the O adlayer formed by exposing a monolayer of Pt on Ru(0001) to 3 langmuir of O2 at 350 K was studied in kinetic Monte Carlo on r2SCAN (our DFT code), where its oxygen surface coverage equals 0.00 ML.
the O adlayer formed by exposing a monolayer of Pt on Ir(111) to 10 langmuir of O2 at 450 K was studied in kinetic Monte Carlo on PET-MAD (a learned potential), where its oxygen surface coverage equals 0.43 ML.
oxygen on Ir(111), after 1000 L of O2 at 400 K was studied in kinetic Monte Carlo on PET-MAD (a learned potential), where its oxygen surface coverage equals 0.67 ML.
the oxygen adlayer formed by exposing W(110) to 2 langmuirs of O2 at 600 K was studied in kinetic Monte Carlo on PET-MAD (a learned potential), where its oxygen surface coverage equals 0.41 ML.
the oxygen adlayer formed by exposing Rh(111) to 1.5 langmuirs of O2 at 200 K was studied in kinetic Monte Carlo on BEEF-vdW (Quantum ESPRESSO), where its oxygen surface coverage equals 0.33 ML.
Within kinetic Monte Carlo on PET-MAD (a learned potential), oxygen on Ru(0001), after 10 L of O2 at 450 K is found to have an oxygen surface coverage of 0.70 ML.
Within kinetic Monte Carlo on the mean of r2SCAN and BEEF-vdW, the oxygen adlayer formed by exposing Ti(0001) to 1.5 langmuirs of O2 at 350 K is found to have an oxygen surface coverage of 0.18 ML.
Within kinetic Monte Carlo on BEEF-vdW (Quantum ESPRESSO), oxygen on a monolayer of Rh on Ir(111), after 30 L of O2 at 200 K is found to have an oxygen surface coverage of 0.51 ML.
Within kinetic Monte Carlo on BEEF-vdW (Quantum ESPRESSO, lattice side: 17, runs: 4), O/Pt(111) (ε = +2%, 1000 L O2 dosed at 250 K) is found to have an oxygen surface coverage of 0.28 ML.
the O adlayer formed by exposing a monolayer of Pd on Au(111) to 1000 langmuir of O2 at 350 K was studied in kinetic Monte Carlo on r2SCAN (our DFT code), where its oxygen surface coverage equals 0.24 ML.
the oxygen adlayer formed by exposing Re(0001) to 1000 langmuirs of O2 at 350 K was studied in kinetic Monte Carlo on the mean of r2SCAN and BEEF-vdW (remark: a saddle wasn't confirmed), where its oxygen surface coverage equals 0.76 ML.
Within kinetic Monte Carlo on PET-MAD (a learned potential), the oxygen adlayer formed by exposing Mo(110) to 30 langmuirs of O2 at 300 K is found to have an oxygen surface coverage of 0.76 ML.